According to r2SCAN+rVV10, Cs₆Ag₂Br₃Cl [#12] has a volume of 47.5 Å³/atom. According to r2SCAN meta-GGA, ZrNbCu₂Ge₄ [#99] has a volume of 15.8 Å³/atom. According to r2SCAN meta-GGA, AuInSn₂ [#63] has a volume of 25.3 Å³/atom. At the r2SCAN meta-GGA level, HfPd₇ [#225] shows a volume of 15.4 Å³/atom. At the r2SCAN meta-GGA level, Ti₄C₂PSe [#187] shows a volume of 13.0 Å³/atom. At the r2SCAN meta-GGA level, GdMg2Ag [Fm-3m] shows a volume of 22.0 Å³/atom. According to r2SCAN meta-GGA, SrMgAg₂Zn₂ [#164] has a volume of 21.7 Å³/atom. According to r2SCAN meta-GGA, ordered Sc₅As₁.₅P₁.₅ [#189] has a volume of 18.7 Å³/atom.